Computed values

We ran r²SCAN molecular dynamics on the recoil ejection of Cl from the surface of initially clean TiN(100) in which N is replaced by 3 Cl, 2.8 per square nanometre (Cl recoil perpendicular to and away from the surface, site 1.02 Å below the outermost atom, 3 Cl–Ti surface bonds, cell area 0.71 nm², 0 K) (remark: not checked against measurements; the fragment may still share charge with the slab where its flight was stopped) and found that its outward kinetic energy left to the Cl once it has escaped (estimated after a recoil of 5.088 eV) is 0.00 eV.